Simulation summary

Formula & Symmetry & System & Method & Distance between the slab's top and bottom atomic planes, not counting H [Å] & Closest contact distance among atoms other than hydrogen [Å] \\
\hline
GeSiSn$_{2}$(11$\bar{2}$0) surface & R3m & 6.4 Å film with H-terminated surfaces & PBEsol & 4.553 & 2.419 \\
Ge$_{4}$Sn(100) surface & C2/m & 12.1 Å film with H-terminated surfaces & PBE & 11.08 & 2.443 \\
zinc-blende GeSi(110) surface & F$\bar{4}$3m & 7.9 Å film with H-terminated surfaces & r2SCAN & 5.829 & 2.384 \\
GeSn(110) surface & F$\bar{4}$3m & 8.8 Å film with H-terminated surfaces & PBE & 6.485 & 2.657 \\
hexagonal-diamond germanium(11$\bar{2}$0) surface & P6$_{3}$/mmc & 8.0 Å film with H-terminated surfaces & r2SCAN & 5.917 & 2.432 \\
c-silicon(111) surface & - & 12.6 Å film with H-terminated surfaces & PBE & 10.21 & 2.361 \\
Ge$_{2}$SiSn(11$\bar{2}$0) surface & P3m1 & 6.2 Å film with H-terminated surfaces & PBE & 4.329 & 2.428 \\
Ge$_{3}$Si(11$\bar{2}$0) surface & R3m & 12.0 Å film with H-terminated surfaces & PBE & 10.05 & 2.406 \\
zinc-blende SiSn(110) surface & - & 4.3 Å film with H-terminated surfaces & PBE & 2.096 & 2.596 \\
3C-silicon carbide(110) surface & - & 15.5 Å film with H-terminated surfaces & PBE & 13.94 & 1.879 \\
Ge$_{3}$Sn(11$\bar{2}$0) surface & R3m & 8.3 Å film with H-terminated surfaces & PBEsol & 6.417 & 2.446 \\
Ge$_{3}$Si$_{2}$Sn(010) surface & Imm2 & 12.0 Å film with H-terminated surfaces & LDA & 10.20 & 2.362 \\
Si$_{3}$Sn(11$\bar{2}$0) surface & P3m1 & 6.1 Å film with H-terminated surfaces & PBE & 4.250 & 2.367 \\
GeSi2 & P3m1 & (11-20) surface, 7.8 Å film, hydrogen-capped & PBEsol & 5.857 & 2.342 \\
hexagonal diamond tin(0001) surface & P6$_{3}$/mmc & 15.2 Å film with H-terminated surfaces & PBEsol & 12.17 & 2.804 \\
C & Fd-3m & (111) surface, 14.4 Å film, hydrogen-capped & PBE & 12.85 & 1.537 \\
Ge$_{2}$Si$_{3}$(100) surface & C2/m & 17.1 Å film with H-terminated surfaces & PBE & 15.96 & 2.352 \\
GeSi5 & P3m1 & (11-20) surface, 7.8 Å film, hydrogen-capped & PBEsol & 5.865 & 2.342 \\
GeSi$_{3}$(110) surface & Cmcm & 12.7 Å film with H-terminated surfaces & r2SCAN & 10.22 & 2.344 \\
Ge$_{5}$Si(010) surface & Imm2 & 18.2 Å film with H-terminated surfaces & PBE & 16.05 & 2.418 \\
wurtzite SnC & P63mc & (11-20) surface, 7.1 Å film, hydrogen-capped & PBEsol & 5.319 & 2.156 \\
Si3Ge2Sn & Imm2 & (100) surface, 4.1 Å film, hydrogen-capped & PBE & 2.144 & 2.349 \\